When an O atom (neighbours Ga at 1.83 Å (which has 3 O), Ga at 1.88 Å (4 O), In at 2.47 Å (6 O); 3.23 Å from the defect) at an O vacancy (charge +1; the missing O was bonded to 1 In and 2 Ga; nearest metals Ga at 1.8 Å, In at 2.0 Å, Ga at 2.2 Å, Zn at 3.0 Å and In at 3.2 Å) in amorphous In-Ga-Zn-O (In:Ga:Zn = 2:3:1) is calculated with DFT-r2SCAN (remark: a learned potential made the glass; this form is never the stable one in HSE06), the integrated s spin density within the atom's PAW sphere is 0.005 electrons and the p-electron spin moment of the atom within its PAW sphere is 0.050 electrons.